Computed values

When BaSrScNbO6 in P4/nmm is calculated with DFT-PBE (remark: doubtful: the cell and its end members may not have kept one structure), the Ba2ScNbO6–Sr2ScNbO6 mixing energy (P4/mmm endmembers as reference) is 3.368 meV/atom.